First-principles data

Calculations on ZrSSe in C2/m (-0.75% uniaxial strain along [010]) with PBE+D3(BJ) yield a lowest zone-center optical phonon frequency (negative if imaginary) of 65.84 cm-1. With PBE+D3(BJ), we obtain for SnSSe in P63mc (+0.75% biaxial strain in the (0001) plane) a lowest zone-center optical phonon frequency (negative if imaginary) of 24.31 cm-1. With PBEsol, we obtain for B3AlN4 in P-43m a lowest zone-center optical phonon frequency (negative if imaginary) of 454.4 cm-1, an average electronic part of the relative permittivity of 4.724, a long-wavelength refractive index n$_∞$ averaged over polarisation directions of 2.173 and an optical birefringence (extraordinary minus ordinary) of 0.000. With MACE-MPA-0 (machine-learned potential), we obtain for InAlS$_3$ (indium aluminum sulfide) in R$\bar{3}$c a lowest zone-center optical phonon frequency (negative if imaginary) of -79.85 cm-1. Calculations on Ca$_3$Ag$_3$PBi$_2$ in P$\bar{6}$ with PBEsol yield a lowest zone-center optical phonon frequency (negative if imaginary) of 50.52 cm-1. With PET-OMAD-S (machine-learned potential), we obtain for a sheet of PbSe (lead selenide) a lowest zone-center optical phonon frequency (negative if imaginary) of 34.15 cm-1. With r2SCAN, we obtain for Cu2ZnGeTe4 in I-42m (+3% uniaxial strain along [001]) a lowest zone-center optical phonon frequency (negative if imaginary) of 56.34 cm-1. Calculations on CuAlCr$_4$S$_8$ (copper aluminum chromium sulfide) in F$\bar{4}$3m (+0.75% biaxial strain in the (001) plane) with CHGNet 0.3.0 (machine-learned potential) yield a lowest zone-center optical phonon frequency (negative if imaginary) of 92.51 cm-1. Calculations on cubic perovskite rubidium magnesium fluoride with LDA+U yield a lowest zone-center optical phonon frequency (negative if imaginary) of 159.3 cm-1, an average electronic part of the relative permittivity of 2.276, a long-wavelength refractive index n$_∞$ averaged over polarisation directions of 1.509 and an optical birefringence (extraordinary minus ordinary) of 0.000. Calculations on ZrHfNbN3 in Imm2 with MACE-MPA-0 (machine-learned potential) yield a lowest zone-center optical phonon frequency (negative if imaginary) of 73.41 cm-1. Calculations on open-framework silicon (Si24) (-0.75% biaxial strain in the (001) plane) with PET-OMat-S (machine-learned potential) yield a lowest zone-center optical phonon frequency (negative if imaginary) of 57.03 cm-1. Calculations on CuAl2 in I4/mmm (on the lattice of RuAl2) with PBEsol yield a lowest zone-center optical phonon frequency (negative if imaginary) of 192.1 cm-1. Calculations on In2GaAl2P5 in R3m (+3.6% uniaxial strain along [1-100]) with PBEsol yield a lowest zone-center optical phonon frequency (negative if imaginary) of 41.59 cm-1. With PBE, we obtain for intermetallic In$_3$Sn in Cmmm (-0.75% biaxial strain in the (010) plane) a lowest zone-center optical phonon frequency (negative if imaginary) of 10.81 cm-1. With PET-MAD-S 1.6+D3(BJ) (machine-learned potential), we obtain for Zn2NCl in P3m1 (-1% biaxial strain in the (0001) plane) a lowest zone-center optical phonon frequency (negative if imaginary) of 77.80 cm-1. Calculations on ordered Zr$_{0.25}$Ti$_{0.75}$O$_2$ in P2 (at 10 GPa) with rigid-ion Morse (force field) yield a lowest zone-center optical phonon frequency (negative if imaginary) of 224.1 cm-1. With EAM (force field), we obtain for intermetallic CoPtNi$_2$Al$_4$ in I4/mmm a lowest zone-center optical phonon frequency (negative if imaginary) of -88.52 cm-1. With PBE, we obtain for cubic tungsten trioxide (+3% biaxial strain in the (001) plane) a lowest zone-center optical phonon frequency (negative if imaginary) of -424.8 cm-1. Calculations on monoclinic TaMoRu3Co3 intermetallic in Pm with SevenNet-l3i5 (machine-learned potential) yield a lowest zone-center optical phonon frequency (negative if imaginary) of 58.49 cm-1. With PET-OMat-S (machine-learned potential), we obtain for In4Al4As3Sb5 in Pmm2 a lowest zone-center optical phonon frequency (negative if imaginary) of 30.03 cm-1. Calculations on ordered Ga$_{0.5}$Al$_{0.5}$P in R3m with GFN1-xTB (tight binding) yield a lowest zone-center optical phonon frequency (negative if imaginary) of 82.52 cm-1. With PBEsol, we obtain for KInS$_2$ (potassium indium sulfide) in R$\bar{3}$m a lowest zone-center optical phonon frequency (negative if imaginary) of 96.88 cm-1, an average electronic part of the relative permittivity of 5.618, a long-wavelength refractive index n$_∞$ averaged over polarisation directions of 2.370 and an optical birefringence (extraordinary minus ordinary) of -0.355. With r2SCAN, we obtain for Mg2ZnO3 in P-3m1 (+0.8% uniaxial strain along [0001]) a lowest zone-center optical phonon frequency (negative if imaginary) of 138.8 cm-1, an average electronic part of the relative permittivity of 3.463, a long-wavelength refractive index n$_∞$ averaged over polarisation directions of 1.861 and an optical birefringence (extraordinary minus ordinary) of -0.012. Calculations on delafossite CuInO2 in R-3m (+0.8% biaxial strain in the (11-20) plane) with PBEsol+D3 yield a lowest zone-center optical phonon frequency (negative if imaginary) of 112.8 cm-1. With Tersoff (force field), we obtain for Ge3Si in P-6m2 (+1.5% uniaxial strain along [0001]) a lowest zone-center optical phonon frequency (negative if imaginary) of 79.26 cm-1. With rigid-ion Morse (force field), we obtain for BaSrO2 in R-3m (+0.75% shear strain between [0001] and [11-20]) a lowest zone-center optical phonon frequency (negative if imaginary) of 103.7 cm-1. With MEAM (force field), we obtain for 3C-silicon carbide (-1.5% uniaxial strain along [001]) a lowest zone-center optical phonon frequency (negative if imaginary) of 1143 cm-1. With PBEsol, we obtain for stannite Cu$_2$HgGeS$_4$ in I$\bar{4}$2m (+1.5% biaxial strain in the (001) plane) a lowest zone-center optical phonon frequency (negative if imaginary) of 43.91 cm-1. With SevenNet-l3i5 (machine-learned potential), we obtain for BaSrInTaO6 in F-43m a lowest zone-center optical phonon frequency (negative if imaginary) of -123.4 cm-1. Calculations on intermetallic AgCuMg$_2$ in P4/mmm with PBE yield a lowest zone-center optical phonon frequency (negative if imaginary) of 100.6 cm-1. Experimentally, PbTiO3 (P4mm) has an electronic permittivity of 6.25 and a refractive index of 2.668 (ceramic, at 633 nm). With PBE, we obtain for PbTiO3 in Amm2 a lowest zone-center optical phonon frequency (negative if imaginary) of 61.24 cm-1, an average electronic part of the relative permittivity of 7.001 and a long-wavelength refractive index n$_∞$ averaged over polarisation directions of 2.646. Calculations on CaPd2Si2 in I4/mmm with PBE yield a lowest zone-center optical phonon frequency (negative if imaginary) of 107.8 cm-1.